formula, symmetry, theory, remark, result
HfVF6, Fm-3m, HSE, -, computed energy band gap 3.94 eV
TiPd15Sn4, P4/mmm, r²SCAN, -, ωp 2.10 eV; Fermi velocity vF (rms) 3.52 ×10⁵ m/s; figure of merit ρ0λ 41.9 ×10⁻¹⁶ Ω m²; lowest Drude plasma frequency 1.55 eV; maximum plasma energy ħω_p 2.32 eV; figure of merit ρλ along the optimal transport axis 34.9 ×10⁻¹⁶ Ω m²
NaLuSiO4, Pnma, r²SCAN, -, r2SCAN-calculated gap in the absence of spin-orbit effects 4.96 eV
Tl2BiCuCl6, I4mm, r²SCAN+rVV10, -, ΔEf -1.09 eV per atom
CaTaIr2Al, I-4m2, r²SCAN, -, EFG Vzz (Ca) 2.46 ×10²¹ V/m²; EFG asymmetry (Ca) 0.00; absolute value of eQV_zz/h at the calcium nucleus 2.43 MHz; highest Ca NQR frequency 0.520 MHz; EFG Vzz (Ta) 6.61 ×10²¹ V/m²; EFG asymmetry (Ta) 0.00
Pd3Au2In2, R-3m, r²SCAN, -, Pd 4d PDOS per atom integrated over occupied states 9.4; normalized first moment of the occupied Pd 4d projected density of states about EF -2.81 eV; Au 5d PDOS per atom integrated over occupied states 9.7; normalized first moment of the occupied Au 5d projected density of states about EF -4.51 eV; In 5s PDOS per atom integrated over occupied states 1.2; normalized first moment of the occupied In 5s projected density of states about EF -6.11 eV
BaMn3(P2O7)2, P21/c, r²SCAN+U, -, VB effective density of states at 300 K 4.1e+20 per cm³; valence-band separation Ev1 − Ev2 within the VBM spin channel 0.00 eV; magnitude of the VBM offset between spin channels 0.25 eV
Li5Ni5Sn2O12, C2, r²SCAN+U, -, ΔEf -1.72 eV per atom
Cs2LiTbCl6, Fm-3m, HSE, 4f levels left out, computed minimum vertical gap between the valence and conduction bands 6.37 eV
TiMnPt2, Pmmm, r²SCAN, -, closest Mn–Pt contact distance 2.73 angstrom; closest Ti–Pt contact distance 2.75 angstrom
Hf5TiZn4, P4/mmm, r²SCAN, -, D(EF) with spin-orbit interaction 0.57 per eV per atom; cohesive energy Ec including the spin-orbit interaction 4.25 eV per atom
Cs2PdPt3O6, R-3m, r²SCAN shifted to the HSE06 gap with spin–orbit coupling, -, computed absorption onset energy minus bandgap 0.47 eV; photon energy at which the direct absorption coefficient reaches 10 μm⁻¹ 1.44 eV; direct contribution to the absorption coefficient at 589 nm 4.7 per μm; ideal PCE at 0.5 μm absorber thickness (direct transitions only) 18.6 %